Simulation summary

Calculations on SiSO (space group I212121) with GAM (remark: doubtful: the cell and its end members may not have kept one structure) yield an energy of mixing from SiS2 and SiO2 in the I-42d structure of 95.10 meV/atom.